Calculated properties

- amorphous InGaZnO4, Zn atom (neighbours O at 2.07, 2.08, 2.11, 2.16 and 2.16 Å; nearest metal Zn at 2.71 Å; 3.2 Å from the defect) at interstitial H (charge +1; as a hydroxyl; nearest metals Zn at 2.4 Å, In at 2.7 Å, In at 2.9 Å, Zn at 2.9 Å and In at 2.9 Å): r²SCAN (remark: not checked against measurements; a learned potential made the glass; includes a lasting rearrangement of the glass; without the cell's charged background, about 0.2 eV higher per unit of positive charge; with the core hole its sign may differ) Zn 1s binding energy shift in the initial-state approximation, relative to the Zn mean in the pristine film 0.12 eV, Zn 1s binding energy shift in the initial-state approximation, relative to the same atom without the defect -0.78 eV
- an adlayer of Al(CH3) on Pt(111), 1.29 nm² cell: r²SCAN+rVV10//rev-vdW-DF2 (remark: not checked against measurements) average formation energy per adsorbate at a coverage of 0.8 nm⁻², relative to bulk Al and gas-phase CH$_{4}$ and H$_{2}$ -2.13 eV, average formation energy per adsorbate at a coverage of 3.1 nm⁻², relative to bulk Al and gas-phase CH$_{4}$ and H$_{2}$ -2.08 eV, average formation energy per adsorbate at a coverage of 4.7 nm⁻², relative to bulk Al and gas-phase CH$_{4}$ and H$_{2}$ -2.05 eV, average formation energy per adsorbate at a coverage of 6.2 nm⁻², relative to bulk Al and gas-phase CH$_{4}$ and H$_{2}$ -2.00 eV, average formation energy per adsorbate at a coverage of 7.8 nm⁻², relative to bulk Al and gas-phase CH$_{4}$ and H$_{2}$ -1.87 eV, average formation energy per adsorbate at a coverage of 8.6 nm⁻², relative to bulk Al and gas-phase CH$_{4}$ and H$_{2}$ -1.78 eV
- non-crystalline SiO$_{2}$ with 4.1 surface OH groups per square nanometer, reaction APTES → C9H22NO3Si* + H* (by N-H scission, opening one of the surface's Si-O bonds; APTES = (3-aminopropyl)triethoxysilane), surface cell area 1.45 nm²: r²SCAN+rVV10 (remark: not checked against measurements; one patch of a glass that a learned potential made; the slab has a lower form) reaction energy before product desorption, relative to the separated reactants -1.40 eV
- Si, $\mathrm{C_{i}}$-$\mathrm{O_{i}}$ pair, μ$_{tot}$(q = +1) = 1 μB, μ$_{tot}$(q = 0) = 0 μB: HISS (remark: such values missed their lab check) photoluminescence linewidth at 0 K for recombination of a conduction-band electron with the defect in charge state +1 0.18 eV, FWHM at 0 K of the luminescence from hole capture by a centre of charge 0 0.17 eV
- Si on Ta's site in amorphous Ta50C25N25, mean over sites: PBEsol on r²SCAN geometries (remark: not checked against measurements; a learned potential made the glass; some hops don't start from their lowest state; some hops differ from the host atom's; sites were chosen for an easy hop of the host's atom) vacancy binding energy, E$_{b}$, with a neighbouring Ta vacancy (positive if attractive) 0.22 eV, vacancy-hop activation energy relative to Ta self-diffusion (migration barrier difference minus binding energy) -1.58 eV
- Rh adatom on a free-standing 1T-TiS$_{2}$ monolayer containing a single top-layer S vacancy: r²SCAN+rVV10 (remark: not checked against measurements; a trap on the path costs more to leave) E$_{a}$ for penetration of the sheet from above, from the landing site 0.77 eV, activation energy for passing through the sheet from below, starting from the landing site 1.39 eV
- 4H-SiC in P63mc, B on C's site next to a vacancy of C, 4H polytype, charge 0, spin 1/2, on the quasi-cubic site of C and the quasi-cubic site of C, about C1 symmetry: HSE total spin-up minus spin-down population of the B atoms 0.00 electrons, total spin-up minus spin-down population of the C atoms 0.30 electrons, total spin-up minus spin-down population of the Si atoms 0.70 electrons
- gas-phase dissociative electron attachment e⁻ + AlMe2(OEt) → AlMe(OEt) + CH3⁻: CCSD(T)//ωB97X-D3(BJ) (remark: not checked against measurements) thermochemical threshold at 0 K 3.47 eV
- gaseous RuH(PF3)3, name: hydridotris(trifluorophosphine)ruthenium: PBE0-D3(BJ)//ωB97X-D3(BJ) (remark: not checked against measurements) vertical ionization potential 8.21 eV, IP_ad 7.24 eV, VEA 2.05 eV, electron affinity E(optimized neutral) − E(optimized anion) 2.84 eV, anion vertical detachment energy 3.69 eV
- bare (0001) face of ruthenium, reaction HfCl4 → HfCl3* + Cl* at a full inhibitor layer of benzaldehyde (bound by benzaldehyde → C7H5O* + ½ H2; 2.5 per nm²), less one molecule per cell,, 1.57 nm² slab cell, gas phase at 10 Pa: transition-state theory on rev-vdW-DF2//r²SCAN+rVV10 (remark: not checked against measurements; an unconfirmed saddle; other bonds change too; the inhibitors move aside, over an unknown barrier; with estimated vibrations) log10 of the rate constant of the reverse reaction in s⁻¹ at 250 °C 2.4
- β-Si3N4(0001) with 6.0 NH2 and 6.0 NH per nm², Si atom (in C4H11NSi; bonded to 2 H and N, and to N of the surface) of the adsorbed product of the step N-SiH2(NEt2)* + H → N-SiH2(NEtCHMe)* + H2 (earlier: SiH2(NEt2)2 binds at N-H and loses NEt2 as HNEt2), coverage 0.67 per nm²: HSE06 ΔSCF on r²SCAN+rVV10 geometries (remark: its lab check passed, but had no case like this; the product may have lower forms) Si 2p3/2 core-electron binding energy (CEBE) from the adsorbate-free substrate's vacuum level on a scale anchored to one measured line 105.18 eV, E$_{B}$(Si 2p3/2) − E$_{B}$(substrate Si 2p3/2) 0.50 eV
- amorphous HfO2 with 6.7 OH per nm², inhibitor layer of pyridine (bound by pyridine → pyridine*), 1.19 nm² cell: optB88-vdW//r²SCAN+rVV10 (remark: r2SCAN+rVV10 missed its lab check on layers' densities and losses; one patch of a glass that a learned potential made; this layer may not form) reaction energy per additional molecule on increasing the coverage from 0 to 0.8 nm⁻² -1.40 eV